Calculated properties

* ZnTi2 (space group #194), in the Ti2Al lattice: HISS spin polarization ratio near the Fermi energy 24.03 %, max. atomic spin moment m_s 1.381 μB